With transition-state theory on optB88-vdW//r2SCAN+rVV10, we obtain for trichloro(cyclopentadienyl)hafnium adsorbed on a full inhibitor layer of acetylacetone (enol) (bound by Hacac → C5H7O2* + ½ H2; 2.7 per nm²), less one molecule per cell, on bare W(110) surface (supercell area 1.48 nm², p_gas = 10 Pa) (remark: not checked against measurements; with estimated vibrations) a log10 of the equilibrium fractional coverage by the intact molecule at 250 °C, ignoring reactions of 0.0.
With ωB97M-V//ωB97X-D3(BJ), we obtain for the gas-phase abstraction HfCl4 + SiCl3 → HfCl3 + SiCl4 an Eckart tunnelling correction κ for the highest-energy TS at 100 °C of 1, an Eckart tunnelling correction κ for the highest-energy TS at 200 °C of 1, an Eckart tunnelling correction κ for the highest-energy TS at 300 °C of 1 and an Eckart tunnelling correction κ for the highest-energy TS at 400 °C of 1.
With r2SCAN+rVV10//rev-vdW-DF2, we obtain for PtO/Pt(111) (remark: the same calculation in rev-vdW-DF2 missed its lab check) an adsorbate binding energy (negative = attractive) of -4.23 eV and a ΔE_f (vs. Pt(s), H₂O(g), H₂(g)) of 2.36 eV.
Calculations on Al(N(CH₃)₂)2Cl on Al/Co-terminated CoAl(110) with detailed balance with unit sticking on RPBE//rev-vdW-DF2 (remark: the same calculation in rev-vdW-DF2 missed its lab check on binding energies) yield a log10 of the thermal desorption rate constant k_des in s⁻¹ at 200 °C of 10.0, a log10 of the thermal desorption rate constant k_des in s⁻¹ at 300 °C of 11.6 and a log10 of the thermal desorption rate constant k_des in s⁻¹ at 400 °C of 12.8.
Calculations on an O atom (neighbours Ga at 1.84 Å (which has 4 O), Ga at 1.84 Å (4 O), Ga at 2.00 Å (5 O)) in amorphous Ga2O3 (defect-free, quenched sample 4, 1 eV broadening, energy scale calibrated to ZnO's measured peak) with r2SCAN with a full core hole (remark: such values missed their lab check; a learned potential made the glass) yield an oxygen K-edge XAS onset (0.25 Mb cross-section threshold) of 532.81 eV, a normalized first moment of the O K-edge XAS spectrum over 528–548 eV of 538.91 eV, an O K-edge XAS peak position (1st of 2 peaks) of 534.4 eV and an E_peak (O K-edge XAS, 2nd of 2 peaks) of 539.4 eV.
Calculations on SiH₃SiH₂* dissociation to SiH₃* + SiH₂* on Si-precovered CoSi(100) (Co/Si termination, 12.8 Si adatoms nm⁻²) (A = 1.17 nm²) with harmonic transition-state theory on rev-vdW-DF2 (remark: this method missed its lab check on clean surfaces' barriers) yield a log10 of the forward rate constant in s⁻¹ at 200 °C of 1.5, a log10 of the forward rate constant in s⁻¹ at 300 °C of 3.3, a log10 of the forward rate constant in s⁻¹ at 400 °C of 4.6 and a log10 of the reverse rate constant in s⁻¹ at 300 °C, per site at unit coverages of 1.8.
Calculations on the non-dissociated screw dislocation in cubic boron phosphide (space group F4̄3m) (Burgers vector 1/2⟨110⟩, line along ⟨110⟩, core structure: shuffle set, in the middle of a six-membered ring, dipole array with cores 16 Å apart) with HSE06 on r2SCAN geometries (remark: this method missed its lab check) yield a highest occupied level relative to the bulk VBM (bulk band gap 1.96 eV) of 0.19 eV and an E_LUMO − E_VBM(bulk) (bulk E_g = 1.96 eV) of 1.51 eV.
Calculations on the reaction OH* + nPrCOOH → C4H7O2* + H2O (nPrCOOH = butanoic acid) on OH-terminated amorphous SiO₂ (4.1 OH nm⁻²) (supercell area 1.45 nm², p_gas = 10 Pa) with transition-state theory on optB88-vdW//r2SCAN+rVV10 (remark: r2SCAN+rVV10 missed its lab check on sticking probabilities; one patch of a glass that a learned potential made; the slab has a lower form) yield a log₁₀ of the net reaction rate per surface site (s⁻¹) at 150 °C, side reactions ignored of 0.0, a log₁₀ of the net reaction rate per surface site (s⁻¹) at 250 °C, side reactions ignored of 1.5, a log₁₀ of the net reaction rate per surface site (s⁻¹) at 350 °C, side reactions ignored of 1.0 and a log₁₀ of the net reaction rate per surface site (s⁻¹) at 450 °C, side reactions ignored of 0.7.
With ωB97M-V/C-PCM//B3LYP-D4, we obtain for HF-mediated Si–N bond breaking with H₃O⁺ participation in the Si(NHSiH₃)(NH₂)₂-NH₂ cluster model of SiN_x in aqueous media (3 additional explicit water molecules, 1 M preassociated etchant, associative pathway) (remark: this method missed its lab check; the change with temperature is unreliable; ωB97M-V's Si-N barriers are far below those from measured etch rates) a base-10 logarithm of the per-bond Eyring rate in s⁻¹ at 80 °C and a pre-associated etchant concentration of 1 mol L⁻¹ of 8.3.
Calculations on a cluster of 6 Ru atoms on the bare MgO(100) surface (lowest-energy structure found, unreacted with the surface) with DFT-PBEsol (remark: the same calculation in r2SCAN+rVV10 missed its lab check) yield an E_b = [n E_adatom/slab − E_cluster/slab − (n − 1) E_slab]/n of 3.34 eV, an adatom detachment energy (one atom, final state an isolated adatom) of 5.11 eV, an energy per atom above the bulk-metal reference of 2.75 eV, an energy released per atom on forming the adsorbed cluster from free gas-phase atoms (positive if exothermic) of 5.02 eV, a fragmentation energy, N → 4 + 2 atoms, both fragments adsorbed of 6.31 eV and a fragmentation energy, N → 3 + 3 atoms, both fragments adsorbed of 7.21 eV.
With harmonic transition-state theory on r2SCAN+rVV10//rev-vdW-DF2, we obtain for NH₃* → NH₂* + H* on Cp-precovered Ru(0001) (1.9 Cp/nm²) (A = 1.59 nm²) (remark: the same calculation in rev-vdW-DF2 missed its lab check on clean surfaces' barriers) a log10 of the forward rate constant in s⁻¹ at 200 °C of 3.3, a log10 of the forward rate constant in s⁻¹ at 300 °C of 5.0, a log10 of the forward rate constant in s⁻¹ at 400 °C of 6.2 and a log10 of the reverse rate constant in s⁻¹ at 300 °C, per site at unit coverages of 0.2.
Calculations on tetragonal (P42/nmc) ZrO2 with Si on 6.25% of the cation sites (clamped to the polar phase's (111) plane at -2% biaxial strain, in its own lowest orientation, one quasi-random Zr30Si2O64 cell) with DFT (r2SCAN) (remark: the same calculation in r2SCAN+rVV10 missed its lab check; the polar phase is strongly distorted) yield a total energy difference with respect to the Pca2_1 ferroelectric film of -64.4 meV per formula unit.
With HSE06 on r2SCAN geometries, we obtain for an In atom (bonded to 5 O; 3.74 Å from the defect) at an O vacancy holding one H (charge +1; as H on metal; the missing O was bonded to 3 Ga; nearest metals Ga at 1.6 Å, Ga at 2.1 Å, Ga at 2.7 Å, Ga at 2.8 Å and In at 3.3 Å) in amorphous phase of InGaZnO₄ (3 K/ps quench) (remark: such values missed their lab check, which had only other elements; a learned potential made the glass; includes a lasting rearrangement of the glass) a ¹¹⁵In nuclear quadrupole coupling constant (C_Q) of -256 MHz.
Calculations on a surface Rh atom (bonded to 9 Rh, and to O of the adsorbate; 0.1 Å above the adsorbate-free surface's top heavy atom; one of 3 alike) beside reacted N2O (split into N2 (on Rh) and O (on Rh)) on pristine Rh(111) (coverage = 1.01/nm2) with r2SCAN ΔSCF on r2SCAN+rVV10 geometries (remark: other products may be lower) yield a Rh 3d5/2 binding energy (referenced to the Fermi level, calibrated to one measured line) of 307.10 eV, a Rh 3d5/2 binding energy shift relative to the substrate peak of -0.12 eV, a ΔBE_initial(Rh 3d5/2) vs. substrate peak of -0.20 eV and a final-state component of the Rh 3d5/2 CLS (referenced to the substrate line) of 0.08 eV.
With rev-vdW-DF2, we obtain for C in place of one N atom 0.8 Å below the N-terminated ε-TaN(10-11) surface a z(C) − z(top atoms of clean surface) of -0.75 Å, an off-site displacement of C of 0.10 Å, a nearest-neighbor C–Ta distance of 2.08 Å, a C Bader charge of -1.59 e and a Δr_max (host atoms) of 0.07 Å.
Calculations on HfO₂ (Pca2₁) doped with Ce at 25% of the cation sublattice (zero stress, one Hf₂₄Ce₈O₆₄ special quasirandom structure (SQS)) with r2SCAN+rVV10 (remark: not checked against measurements) yield a polycrystalline bulk modulus in the Hill approximation of 218 GPa and a VRH shear modulus of 97 GPa.